Computed values

Calculations on KAg2F6 [Aea2] with r2SCAN meta-GGA yield a site magnetic moment (max.) of 0.40 μ_B, a magnetisation μ0M of 0.00 T and a ferromagnetic stabilization energy relative to the lowest competing magnetic order of -41 meV per magnetic atom.
With r2SCAN+U, we obtain for Li2Ni3O5 [C2/m] a site magnetic moment (max.) of 1.41 μ_B, a magnetisation μ0M of 0.27 T, an absolute spin polarisation at the Fermi level of 100 % and a ferromagnetic stabilization energy relative to the lowest competing magnetic order of -18 meV per magnetic atom.
With r2SCAN meta-GGA, we obtain for monoclinic NiLiO2 [C2/c] a site magnetic moment (max.) of 1.62 μ_B, a magnetisation μ0M of 0.00 T and a ferromagnetic stabilization energy relative to the lowest competing magnetic order of -6 meV per magnetic atom.
With r2SCAN+U, we obtain for orthorhombic NiTeO3·H2O [Ama2] a site magnetic moment (max.) of 1.71 μ_B, a magnetisation μ0M of 0.00 T and a ferromagnetic stabilization energy relative to the lowest competing magnetic order of -11 meV per magnetic atom.
Calculations on UHS [P63/mmc] with GGA-PBE yield a site magnetic moment (max.) of 1.51 μ_B, a magnetisation μ0M of 0.00 T, an absolute spin polarisation at the Fermi level of 0.0 % and a ferromagnetic stabilization energy relative to the lowest competing magnetic order of -65 meV per magnetic atom.
With r2SCAN meta-GGA, we obtain for Cs2Ag3HfF12 [R-3m] a site magnetic moment (max.) of 0.53 μ_B, a magnetisation μ0M of 0.03 T and a ferromagnetic stabilization energy relative to the lowest competing magnetic order of -89 meV per magnetic atom.
Calculations on monoclinic Fe2OF4·4H2O [C2/m] with r2SCAN+U+rVV10 yield a site magnetic moment (max.) of 3.80 μ_B, a magnetisation μ0M of 0.00 T and a ferromagnetic stabilization energy relative to the lowest competing magnetic order of -202.6 meV per magnetic atom.
With r2SCAN meta-GGA, we obtain for tetragonal CrFeCa2O4 [I4/mmm] a site magnetic moment (max.) of 3.34 μ_B, a magnetisation μ0M of 0.00 T and a ferromagnetic stabilization energy relative to the lowest competing magnetic order of -118.8 meV per magnetic atom.
With GGA-PBE, we obtain for CePt3Al2 [P6/mmm] a site magnetic moment (max.) of 0.87 μ_B, a magnetisation μ0M of 0.00 T, an absolute spin polarisation at the Fermi level of 0.0 % and a ferromagnetic stabilization energy relative to the lowest competing magnetic order of -7 meV per magnetic atom.
Calculations on orthorhombic CuLi2F4 [Cmce] with r2SCAN meta-GGA yield a site magnetic moment (max.) of 0.73 μ_B, a magnetisation μ0M of 0.00 T and a ferromagnetic stabilization energy relative to the lowest competing magnetic order of -71 meV per magnetic atom.
Calculations on orthorhombic ReTiRa2O6 [Cmm2] with r2SCAN+U yield a site magnetic moment (max.) of 1.18 μ_B, a magnetisation μ0M of 0.00 T and a ferromagnetic stabilization energy relative to the lowest competing magnetic order of -373.7 meV per magnetic atom.
With r2SCAN+U, we obtain for rhombohedral AlFe4Co3O12 [R3c] a site magnetic moment (max.) of 3.90 μ_B, a magnetisation μ0M of 0.00 T and a ferromagnetic stabilization energy relative to the lowest competing magnetic order of -134 meV per magnetic atom.
Calculations on orthorhombic CuCa2O3 [Pmmm] with r2SCAN meta-GGA yield a site magnetic moment (max.) of 0.48 μ_B, a magnetisation μ0M of 0.00 T and a ferromagnetic stabilization energy relative to the lowest competing magnetic order of -85 meV per magnetic atom. In experiments on CuCa2O3 (phase not stated), the ordered moment is 0.09 μB (for Cu, very low temperature).
With r2SCAN+U, we obtain for rhombohedral NiNaF6 [R-3] a site magnetic moment (max.) of 0.15 μ_B, a magnetisation μ0M of 0.12 T, an absolute spin polarisation at the Fermi level of 100 % and a ferromagnetic stabilization energy relative to the lowest competing magnetic order of 21 meV per magnetic atom.
With r2SCAN+rVV10, we obtain for monoclinic Co2O5P [C2/c] a site magnetic moment (max.) of 2.74 μ_B, a magnetisation μ0M of 0.00 T and a ferromagnetic stabilization energy relative to the lowest competing magnetic order of -139.4 meV per magnetic atom.
With r2SCAN+U, we obtain for NaMnSi2O6 [C2/c] a site magnetic moment (max.) of 3.34 μ_B, a magnetisation μ0M of 0.44 T and a ferromagnetic stabilization energy relative to the lowest competing magnetic order of 2 meV per magnetic atom.